Calculated properties

| formula | case | method | remark | result |
|---|---|---|---|---|
| InAlP2 (P-4m2) doped with tin to 3.4×10²⁰ cm⁻³ (3.12% of the indium sites) | chemically ordered alloy, periodic neutral impurities, r2SCAN lattice of the undoped host, spin-orbit coupling neglected | LAK on r2SCAN geometries | not checked against measurements; its carriers are neither clearly free nor bound | calculated mean energy of the majority-spin Sn s level in the gap relative to the VBM 2.22 eV; calculated E − EV at the bottom of the majority-spin Sn s gap level 1.97 eV; calculated top of the majority-spin-channel Sn s defect band in the gap, referenced to the VBM 2.34 eV; occupation of the in-gap Sn s level in the majority-spin channel 78 %; percentage of the majority-spin Sn s in-gap level residing on the Sn atom 28 % |
| gaseous Cu(acac)(NCMe) | name: (acetonitrile)(acetylacetonato)copper | r2SCAN-D4//ωB97X-D3(BJ) | not checked against measurements | vertical detachment energy (VDE) of the structurally rearranged anion 1.87 eV |